Computed values

1. magnesium oxide, iron at the magnesium position, charge +2, spin 2, about D4h symmetry, nucleus: Mg with 6 O at 2.06 to 2.16 Å, 4.25 Å from the atom with the most spin, mean of 2 alike: HSE06 (remark: the isotropic part lacks core polarization) A$_{iso}$(²⁵Mg) -0.39 MHz, ²⁵Mg axial hyperfine parameter b (A∥ = a + 2b) -0.13 MHz